slab model of the tetragonal HfO2 (112) surface (P42/nmc, free-standing, 3 cation layers), indices defined for lattice constants 3.6, 3.6, 5.2 Å, nothing adsorbed, not allowed to lower its symmetry by r²SCAN+rVV10 (remark: not checked against measurements; keeps its phase only while its symmetry is held; the k-mesh can miss a band edge) => ionisation energy (mean of both faces) 6.00 eV, electron affinity (mean of both faces) 2.00 eV, calculated band gap (counting any surface states) 4.00 eV
SeH + CF3 dissociation channel of the isolated SeH(CF3) molecule by ωB97M-V//ωB97X-D3(BJ) (remark: not checked against measurements) => bond dissociation energy at 0 K 2.74 eV
OSiO surface species on a RuAl(100) slab with aluminum termination by r²SCAN+rVV10//rev-vdW-DF2 (remark: the same calculation in rev-vdW-DF2 missed its lab check) => formation energy (against H2O(g), SiH4(g) and H2(g)) -2.95 eV
melt-quenched amorphous InGaZnO4 (quench rate 270 K/ps), Ga atom (bonded to 4 O and 1 H; to 4 O without the defect; 2.15 Å from the defect) at interstitial H (charge -1; as H on metal; nearest metals Ga at 1.6 Å, Ga at 2.2 Å, In at 2.2 Å, Ga at 2.8 Å and Zn at 3.0 Å) by DFT (r2SCAN) (remark: not checked against measurements; a learned potential made the glass; usually not the lowest form at this charge; without the cell's charged background, about 0.2 eV higher per unit of positive charge; with the core hole its sign may differ) => initial-state Ga 1s binding-energy shift (relative to its element's mean in the defect-free film) -0.12 eV, initial-state Ga 1s binding-energy shift (relative to the same atom without the defect) -0.16 eV
gas-phase dissociative electron attachment e⁻ + TiCpH3 → TiCpH2 + H⁻ by B2GP-PLYP-D3(BJ)//ωB97X-D3(BJ) (remark: not checked against measurements) => thermochemical threshold energy at 0 K 1.89 eV
isolated system of one neutral palladium atom and one neutral tin atom, most stable electronic state found, E = 0 for the dissociated atoms by scalar-relativistic MP2 (remark: not checked against measurements) => interaction energy (2.2 Å apart) -2.682 eV
SiH2I2 + HCl → SiHClI2 + H2 (gas-phase protonolysis) by ωB97X-D3(BJ) => Si-Cl distance (new bond in the first product) 2.03 Å, Si-Cl Mayer bond order (new bond in the first product) 1.21, Hirshfeld charge on the Si in the first product 0.25 e, H-H distance (new bond in the second product) 0.76 Å, H-H Mayer bond order (new bond in the second product) 1.00
W (110), bare, ZrCl4 adsorbed on a full inhibitor layer of butanethiol (bound by BuSH → C4H9* + S* + ½ H2; 2.7 per nm²), less one molecule per cell,, 1.48 nm² supercell by optB88-vdW//r²SCAN+rVV10 (remark: not checked against measurements) => molecular adsorption energy (negative if bound) -2.34 eV
polar Pca2₁ ZrO2 with anion-site N at 3.12% and charge-compensating O vacancies at 1.56% of the O sites, epitaxial (111) film, -2% in-plane biaxial strain, Zr32O61N2 supercell, single domain, 1 = long axis, 3 = direction of P with fluorite as reference by r²SCAN+rVV10 (remark: not checked against measurements) => elastic constant C11 414 GPa, elastic constant C22 405 GPa, elastic constant C33 395 GPa, elastic constant C23 142 GPa, elastic constant C13 136 GPa, elastic constant C12 176 GPa
interstitial W in amorphous Ta75Si25, optimized from starting points in the largest free-volume pockets, avg. over sites by PBEsol on r²SCAN geometries (remark: the same calculation in r2SCAN missed its lab check; a learned potential made the glass; single hops understate the barrier to diffusion) => barrier of the easiest single hop 1.34 eV, solution energy at the easiest hop's saddle (against bulk W) 2.78 eV
an isolated pair of neutral S and Kr atoms, lowest electronic state found by scalar-relativistic r²SCAN => highest occupied orbital energy (1.8 Å apart) -5.40 eV, highest occupied orbital energy (2 Å apart) -5.58 eV, highest occupied orbital energy (2.2 Å apart) -5.73 eV, highest occupied orbital energy (2.4 Å apart) -5.85 eV, highest occupied orbital energy (2.6 Å apart) -5.98 eV, highest occupied orbital energy (2.8 Å apart) -6.10 eV
gaseous Sc(dmae)3, dmae: 2-dimethylaminoethoxo by PBE0-D3(BJ) => dipole moment 2.76 D, HOMO energy -6.31 eV, calculated HOMO-LUMO gap 6.02 eV, zero-point energy 1142.7 kJ/mol, standard entropy at 298 K 651 J/(mol K), harmonic wavenumber of the strongest infrared band 1171 cm-1